{"compound": "InZn2Rh", "space_group": "I-4m2", "method": "LDA", "D(E) averaged from about 0.2 eV below to about 0.2 eV above E_F [states/eV per atom]": 0.302, "Fermi velocity averaged over the Fermi surface [10⁵ m/s]": 6.870}